α-cristobalite SiO₂(101) surface with 4.9 single silanol groups/nm², reaction O-H* + SiMe3(NHSiMe3) + H2O → O-SiMe3* + SiMe3(NH2) + H2O (first ligand exchange), computational cell spanning 1.63 nm^2 by r2SCAN+rVV10 (remark: this method missed its lab check on barriers; a lower path may exist) => reaction barrier with respect to the adsorbed initial state 0.92 eV, ETS relative to the separated reactants -0.68 eV, reverse activation energy relative to the adsorbed products 1.67 eV, overall barrier Eb (biggest climb from any state to a downstream state, up to and including desorption) 1.60 eV
third reaction intermediate for HF-induced rupture of the Si-N bond in a SiF₃-N(SiH₃)₂ cluster representing silicon nitride, in aqueous solution, 6 further explicit waters, etchant at 1 mol/L, associative path; at this point: adduct by B3LYP-D4/C-PCM => distance between the central Si and the leaving N 1.993 Å, silicon–oxygen distance in the new bond 1.822 Å, bond angle between the newly attached and departing groups 87 deg